Computed values

r2SCAN+rVV10 run on CsHgI3 (space group P4/mbm) finished: calculated band gap = 0.4 eV
DFT-PBE run on Sc3TiAs2 (space group P4/mmm) finished: energy of formation = -1.0 eV per atom